Task: estimate the ωB97X-D3(BJ) result for gaseous GaH3(NHMe2)⁻ (doublet, in loosely held pieces, anion of: (dimethylamine)trihydridogallium) (remark: the ion is at best metastable).
Answer: Hirshfeld atomic charge of Ga -0.25 e and Hirshfeld ρs(Ga) 0.82

Q: What does ωB97X-D3(BJ) give for gaseous Ga(SMe)3⁺ (doublet, cation of: tris(methanethiolato)gallium)?
A: The Hirshfeld atomic charge of Ga is 0.43 e, the least positive Hirshfeld charge on one methanethiolato ligand is 0.04 e, the most positive Hirshfeld charge on one methanethiolato ligand is 0.48 e, the Hirshfeld ρs(Ga) is 0.02, the lowest Hirshfeld spin population on one methanethiolato ligand is 0.02 and the highest Hirshfeld spin population on one methanethiolato ligand is 0.95.

Q: What does ωB97X-D3(BJ) give for gaseous GaMe3⁻ (doublet, anion of: trimethylgallium (TMGa)) (remark: the ion is at best metastable)?
A: The Hirshfeld atomic charge of Ga is 0.03 e, the Hirshfeld fragment charge per coordinated methyl group is -0.34 e, the Hirshfeld ρs(Ga) is 0.73 and the Hirshfeld spin on each CH₃ ligand is 0.09.

Task: estimate the ωB97X-D3(BJ) result for gaseous Ga(NHMe)3 (name: tris(methylamido)gallium).
Answer: Hirshfeld atomic charge of Ga 0.55 e and Hirshfeld charge on each methylamido ligand -0.18 e

Task: estimate the ωB97X-D3(BJ) result for gaseous GaH(OtBu)⁻ (singlet, anion of: (tert-butoxo)hydridogallium).
Answer: Hirshfeld atomic charge of Ga -0.20 e, Hirshfeld partial charge on the terminal hydrogen bound to the central gallium -0.26 e and net Hirshfeld charge on the OtBu ligand -0.54 e

Q: What does ωB97X-D3(BJ) give for gaseous Ga(allyl)3⁺ (doublet, cation of: tris(allyl)gallium)?
A: The Hirshfeld atomic charge of Ga is 0.53 e, the least positive Hirshfeld charge on one allyl ligand is 0.06 e, the most positive Hirshfeld charge on one allyl ligand is 0.34 e, the Hirshfeld ρs(Ga) is 0.07, the lowest Hirshfeld spin population on one allyl ligand is 0.03 and the highest Hirshfeld spin population on one allyl ligand is 0.73.

Task: estimate the ωB97X-D3(BJ) result for gaseous GaCl2(NMe2)⁺ (doublet, cation of: dichloro(dimethylamido)gallium).
Answer: Hirshfeld atomic charge of Ga 0.66 e, Hirshfeld charge on each Cl atom -0.08 e, sum of Hirshfeld atomic charges in the dimethylamido ligand 0.50 e, Hirshfeld ρs(Ga) 0.04, integrated spin density on each Cl atom (Hirshfeld partitioning) 0.00 and integrated spin density on the dimethylamido moiety (Hirshfeld partitioning) 0.96

Task: estimate the ωB97X-D3(BJ) result for gaseous Ga(OH2)⁻ (triplet, in loosely held pieces, anion of: aquagallium).
Answer: Hirshfeld atomic charge of Ga -0.83 e and Hirshfeld ρs(Ga) 1.81

Q: What does ωB97X-D3(BJ) give for gaseous GaMeF2 (name: difluoro(methyl)gallium)?
A: The Hirshfeld atomic charge of Ga is 0.69 e, the Hirshfeld charge on the CH₃ ligand is -0.06 e and the Hirshfeld charge on each F atom is -0.31 e.

Q: What does ωB97X-D3(BJ) give for gaseous GaMe(OH)⁺ (singlet, cation of: hydroxo(methyl)gallium)?
A: The Hirshfeld atomic charge of Ga is 0.95 e, the Hirshfeld charge on the CH₃ ligand is 0.14 e and the OH group charge (Hirshfeld) is -0.09 e.

Q: What does ωB97X-D3(BJ) give for gaseous Ga(NCO)2⁻ (singlet, anion of: bis(isocyanato)gallium)?
A: The Hirshfeld atomic charge of Ga is 0.12 e and the Hirshfeld charge on each isocyanato ligand is -0.56 e.

Q: What does ωB97X-D3(BJ) give for gaseous GaF2Cl⁻ (doublet, anion of: chlorodifluorogallium)?
A: The Hirshfeld atomic charge of Ga is 0.21 e, the Hirshfeld charge on each F atom is -0.41 e, the Hirshfeld atomic charge of Cl is -0.40 e, the Hirshfeld ρs(Ga) is 0.75, the integrated spin density on each F atom (Hirshfeld partitioning) is 0.07 and the Hirshfeld ρs(Cl) is 0.11.

Q: What does ωB97X-D3(BJ) give for gaseous GaMe(NH2)2⁺ (doublet, cation of: diamido(methyl)gallium)?
A: The Hirshfeld atomic charge of Ga is 0.68 e, the Hirshfeld charge on the CH₃ ligand is 0.00 e, the lowest Hirshfeld group charge among the amido ligands is -0.04 e, the highest Hirshfeld charge on an NH2 ligand is 0.37 e, the Hirshfeld ρs(Ga) is 0.02 and the Hirshfeld spin population on CH₃ is 0.00.

Task: estimate the ωB97X-D3(BJ) result for gaseous GaMe(SMe)⁻ (singlet, anion of: (methanethiolato)(methyl)gallium).
Answer: Hirshfeld atomic charge of Ga -0.16 e, Hirshfeld charge on the CH₃ ligand -0.37 e and Hirshfeld charge on the methanethiolato ligand -0.47 e

Q: What does ωB97X-D3(BJ) give for gaseous GaMe(vinyl)⁻ (singlet, anion of: methyl(vinyl)gallium)?
A: The Hirshfeld atomic charge of Ga is -0.17 e, the Hirshfeld charge on the CH₃ ligand is -0.39 e and the q_Hirshfeld(vinyl) is -0.44 e.

Task: estimate the ωB97X-D3(BJ) result for gaseous Ga(vinyl)2 (name: divinylgallium).
Answer: Hirshfeld atomic charge of Ga 0.35 e, Hirshfeld charge on each vinyl ligand -0.18 e, Hirshfeld ρs(Ga) 0.73 and Hirshfeld spin population on each vinyl ligand 0.13